Computed values

VCu in P4/mmm, no. 123, lattice parameters set to VPt values
functional: r2SCAN
mean nearest-neighbour distance: 2.686 Å
average distance from the Cu site to its 12 nearest neighbors: 2.708 Å

Ni3Au in P63/mmc
functional: HSEsol
magnetic moment per atom: 0.72 μB per atom
expt.: Ni0.75Au0.25 (alloy, Fm-3m): saturation moment per atom = 0.32 μB (quenched solid solution, from saturation magnetisation extrapolated to 0 K)

Cs$_5$AuO$_2$Te in P4/mmm, no. 123, uniaxial [001] strain of -1.5%
functional: r2SCAN
remark: doubtful
electron band mass: 1.00 m_e

Fe3IrSi4 in R3
functional: PBEsol
density of electronic states g(E) within roughly 0.2 eV on either side of the Fermi level: 0.709 states/eV per atom
spin polarization ratio near the Fermi energy: 32.79 %
Hill shear modulus: 111.2 GPa
modulus of elasticity (Hill average): 288.1 GPa
elastic stiffness constant C$_{11}$: 382.4 GPa
elastic stiffness constant C$_{12}$: 154.5 GPa

SrMnWO$_6$ in P312, no. 149
functional: PBEsol
elastic stiffness constant C$_{33}$: 116.5 GPa
elastic stiffness constant C$_{44}$: 40.01 GPa
maximum local spin moment: 2.517 Bohr magnetons
Poisson's ratio (Voigt–Reuss–Hill average): 0.308
longitudinal sound speed in the polycrystalline material: 5.352 km s⁻¹
transverse elastic wave velocity in the polycrystal: 2.817 km s⁻¹

Ba2AgCd4Al3 in P-4m2
functional: LDA
average volume per atom: 24.3 Å³ per atom

CH5NO2 in Pc, at 2 GPa
functional: HSE06+D3
average volume per atom: 7.9 Å³ per atom

MgZnPbSnTe$_4$ in P2/m, no. 10
functional: PBEsol
formation energy from the elements: -0.38 eV per atom

TaRe$_2$S$_3$Se$_3$ in Cm, no. 8
functional: PET-OMat-S (machine-learned potential)
remark: doubtful: it includes the strain energy of another functional's geometry
formation energy from the elements: -0.57 eV per atom

Cr$_2$Ru in Fd-3m, no. 227
functional: r2SCAN
average volume per atom: 12.0 Å³ per atom

Zn5S2SeTe2 in Cm
functional: HSE06
D$_{calc}$: 5.029 g/cm3
mean nearest-neighbour distance: 2.426 Å
lattice constant a: 13.52 Å
unit cell dimension b: 4.085 Å
c-axis lattice parameter: 9.993 Å
∠(a, c) of the conventional cell: 119.8 deg

CsGeBiI$_6$ in P312, no. 149
functional: r2SCAN
elastic stiffness constant C$_{33}$: 8.86 GPa
elastic stiffness constant C$_{44}$: 4.01 GPa
Poisson's ratio (Voigt–Reuss–Hill average): 0.333
longitudinal sound speed in the polycrystalline material: 1.835 km s⁻¹
transverse elastic wave velocity in the polycrystal: 0.918 km s⁻¹
Θ$_D$ (elastic): 82.36 K

Hf$_2$NbS$_3$Te$_3$ in P3m1, no. 156, biaxially strained by -3% in the (0001) plane, cell otherwise fixed
functional: HSE06+D3(BJ)
computed bandgap: 0.00 eV

CmPt$_2$ in Fd-3m, no. 227, uniaxial [111] strain of -1%
functional: PBEsol
density of electronic states g(E) within roughly 0.2 eV on either side of the Fermi level: 0.502 states/eV per atom
maximum local spin moment: 6.681 Bohr magnetons
elastic strain energy: 1.481 meV per atom
uniaxial stress (tension positive): -2.592 GPa

PtPdNi$_3$ in Imm2, no. 44
functional: PBEsol+DMFT
maximum dynamically screened moment of a d shell in the paramagnetic state: 0.469 Bohr magnetons
maximum instantaneous local moment of a d shell: 1.059 Bohr magnetons
quasiparticle mass enhancement factor m*/m$_b$: 2.156

Mg$_4$ZnHgAs$_4$ in P3m1, no. 156, uniaxial [0001] strain of -4.5%
functional: HSEsol
computed lowest direct band-gap energy E$_{dir}$: 0.718 eV
median photon energy hν for optical transitions: 3.725 eV

SiSn in P-3m1
functional: GFN1-xTB (tight binding)
average volume per atom: 27.4 Å³ per atom

In$_5$N$_2$As$_2$Sb in R3m, no. 160, uniaxial [0001] strain of -1%
functional: PET-MAD-S 1.6 (machine-learned potential)
average volume per atom: 23.8 Å³ per atom

In$_2$AlSb$_3$ in Imm2, no. 44
functional: AM05
min. optical phonon freq. at Γ (imag. as negative): 44.21 1/cm

ScAsRu$_2$O$_6$ in C2/m, no. 12
functional: r2SCAN
D$_{calc}$: 6.229 g/cm3
mean nearest-neighbour distance: 2.027 Å
lattice constant a: 4.817 Å
unit cell dimension b: 6.149 Å
c-axis lattice parameter: 7.609 Å
∠(a, c) of the conventional cell: 98.47 deg

ordered Si$_{0.5}$Ge$_{0.5}$ in R3m, no. 160
functional: LDA
remark: doubtful: it includes the strain energy of another functional's geometry
energy relative to the P4322 ordering: 0.722 meV per atom

Pb$_4$MgS$_3$Se$_2$ in I4mm, no. 107, [100], [001] shear strain component = +3%
functional: PBEsol
elastic strain energy: 0.781 meV per atom
τ: 0.324 GPa

Zn7HgSe7Te in P3m1, +2% uniaxial strain along [0001], other dimensions held
functional: PBEsol
remark: doubtful: the gap is so narrow that the bands may be crossed or inverted
computed bandgap: 0.03 eV

NbRu4Al3 in I4/mmm
functional: HSE06
density of electronic states g(E) within roughly 0.4 eV on either side of the Fermi level: 0.311 states/eV per atom